formula & case & theory & remark & ν̃_harm [cm-1] \\
\hline
hydroxylated α-cristobalite SiO2(101) (single silanols, 4.9 OH/nm²) & band of the Si-O stretch of O bonded to Hf and Si (mixed with the Hf-O stretch of O bonded to Hf and Si; one mode per cell) at the reacting site after the step O-Hf(C5H5)2Cl* + H2O → O-Hf(C5H5)2(OH)* + HCl (earlier: HfCp2Cl2 binds at O-H and loses Cl as HCl), 1.6 nm² per periodic cell & rev-vdW-DF2 & such values missed their lab check in r2SCAN+rVV10; the product may have lower forms & 1039 \\